[r2SCAN + SOC] NZP-type CaZr4(PO4)6: valence-band spin splitting = 0.00 meV, spin-splitting parameter α of the valence band = 0.00 eV Å, conduction-band spin splitting Δc = 0.00 meV, SOC-induced spin-splitting parameter α (conduction band) = 0.00 eV Å
[DFT (r2SCAN)] Sr2Zn17 (R-3m): unscreened Drude plasma energy = 4.47 eV, first (lowest) plasmon energy = 11.66 eV, negative of the ratio of the real to the imaginary part of the permittivity at 633 nm = 0.38, fraction of incident sunlight absorbed by an opaque specimen = 27 %, daylight transmittance of a 10 nm film = 13 %, bandwidth of hyperbolic dispersion = 0.00 eV
[DFT (r2SCAN)] Sr2La6Cu3IrO16 (C2/m): compression modulus = 134 GPa
[DFT (r2SCAN)] Ta2W3Mo (Cmmm): number of electrons in occupied 5d states per Ta atom = 4.0, occupied Ta 5d band centre relative to EF = -2.35 eV, number of electrons in occupied 5d states per W atom = 4.9, occupied W 5d band centre relative to EF = -2.36 eV, number of electrons in occupied 4d states per Mo atom = 5.2, occupied Mo 4d band centre relative to EF = -2.63 eV
[DFT (r2SCAN)] MgAuAs (F-43m): interband part of Im ε(ω) at a photon energy of 3 eV = 13, interband part of Im ε(ω) at a photon energy of 5 eV = 12
[DFT (r2SCAN)] Ca8Cu2Au (Cm): Ca 3d partial density of states at the Fermi level per eV per Ca atom = 0.66, Cu 3d partial density of states at the Fermi level per eV per Cu atom = 0.050, Au 5d partial density of states at the Fermi level per eV per Au atom = 0.040
[DFT (r2SCAN)] LaCu5Si3 (Cmcm): unscreened Drude plasma energy = 3.75 eV, minimum unscreened plasma energy over polarizations = 2.90 eV, first (lowest) plasmon energy = 15.52 eV, negative of the ratio of the real to the imaginary part of the permittivity at 633 nm = 0.03, fraction of incident sunlight absorbed by an opaque specimen = 40 %, daylight transmittance of a 10 nm film = 24 %
[hybrid DFT (HSE06)] Li6H5F (C2/m): calculated energy gap = 4.96 eV
[r2SCAN+U shifted to the HSE06 gap] Ba4CaCu2Fe4F28 (C2): calculated absorption onset relative to the band gap = 0.01 eV, energy at which direct absorption first reaches 10 per micrometre = 2.03 eV, coefficient of direct absorption for 589 nm light = 12 per μm, ideal solar conversion efficiency of a 0.5 micron thick PV cell without phonon-assisted absorption = 18.6 %
[DFT (r2SCAN)] TbOsB4 (Pbam): V/N = 10.2 Å³ per atom
[r2SCAN+rVV10] Hg4Te3S (R3m): Hg 5d partial density of states at the Fermi level per eV per Hg atom = 0.005, Te 5s partial density of states at the Fermi level per eV per Te atom = 0.00, Te 5p partial density of states at the Fermi level per eV per Te atom = 0.064, S 3p partial density of states at the Fermi level per eV per S atom = 0.008
[DFT (r2SCAN)] Mn2FePt5 (Cmmm): Mn 3d partial density of states at the Fermi level per eV per Mn atom = 0.14, Fe 3d partial density of states at the Fermi level per eV per Fe atom = 0.82, Pt 5d partial density of states at the Fermi level per eV per Pt atom = 0.34